First-principles data

1. amorphous HfO2 bearing 6.7 OH groups per square nanometer, surface O atom (bonded to Hf, and to Si of the adsorbate; accepting an H bond from O; 1.1 Å below the adsorbate-free surface's top heavy atom) beside reacted SiMeCl3 (split into CH3Cl2Si (on O) and Cl (on Hf)), coverage 0.84 × 10¹⁴ cm⁻²: HSE06 ΔSCF on r2SCAN+rVV10 geometries (remark: its lab check passed, but had no case like this; one small patch, and a learned potential made the glass; other products may be lower) EB(O 1s) (adsorbate-free surface E_vac = 0, calibrated to one experimental line) 535.94 eV, O 1s relative binding energy (substrate line set to zero) 1.59 eV
2. amorphous Al2O3 with 7.2 OH per nm², surface O atom (bonded to 3 Al; accepting an H bond from O; 2.9 Å below the adsorbate-free surface's top heavy atom) beside the adsorbed product of the step O-H* + Si2Cl6 → O-Si(SiCl3)Cl2* + HCl (SiCl3 = trichlorosilyl), coverage 0.90 per nm²: HSE06 ΔSCF on r2SCAN+rVV10 geometries (remark: its lab check passed, but had no case like this; one small patch, and a learned potential made the glass; the surface is metastable, as it has a lower form; the product may have lower forms) EB(O 1s) (adsorbate-free surface E_vac = 0, calibrated to one experimental line) 535.91 eV, O 1s relative binding energy (substrate line set to zero) -0.08 eV
3. hydroxylated hexagonal La2O3(0001), with 10.0 OH per nm², surface O atom (bonded to H and 2 La; 0.2 Å above the adsorbate-free surface's top heavy atom) beside reacted F2 (split into 2 × F (on La)), coverage 0.83 per nm²: HSE06 ΔSCF on r2SCAN+rVV10 geometries (remark: its lab check passed, but had no case like this; one of several forms of this termination; the surface is metastable, as it has a lower form; other products may be lower; a little less sure, as it converged slowly) EB(O 1s) (adsorbate-free surface E_vac = 0, calibrated to one experimental line) 534.18 eV
4. (101) face of alpha-cristobalite SiO2 carrying 4.9 hydroxyls per square nanometre as single silanols, O atom (in C4H11HfO2; bonded to C and Hf; one of 2 alike) of the adsorbed product of the step O-Hf(OEt)3* → O-HfH(OEt)2* + MeCH=O (earlier: Hf(OEt)4 monomer binds at O-H and loses OEt as EtOH), coverage 0.61 × 10¹⁴ cm⁻²: HSE06 ΔSCF on r2SCAN+rVV10 geometries (remark: its lab check passed, but had no case like this; the product may have lower forms) EB(O 1s) (adsorbate-free surface E_vac = 0, calibrated to one experimental line) 536.80 eV, O 1s relative binding energy (substrate line set to zero) -1.16 eV